Simulation summary

According to HSE06, As_Mo in D019 Co3Mo (1 in 6) has a density of states N(E) averaged over approximately E_F ± 0.4 eV of 0.427 states/eV per atom, a spin polarization near E_F of 9.80 %, a M_tot per cell of 35.23 Bohr magnetons and a largest atomic spin magnetic moment of 2.163 Bohr magnetons.

According to HSE12s, tetragonal PtNiTi4 [#123] has a theoretical energy gap of 0.00 eV.

At the HLE17 level, orthorhombic PtRu6Ta5 [#71] shows a theoretical energy gap of 0.00 eV.

At the r2SCAN level, Ge_Sb (site 2 of 3) in orthorhombic PdRh3Ba2Sb4 [#21] (1 in 12) shows a density of states N(E) averaged over approximately E_F ± 0.4 eV of 0.618 states/eV per atom.